Computed values

formula & space group & theory & mean distance from the Ag site to its 4 nearest neighbours [Å] \\
\hline
CsAgPdO₂ & C2/m & DFT-PBEsol & 2.658 \\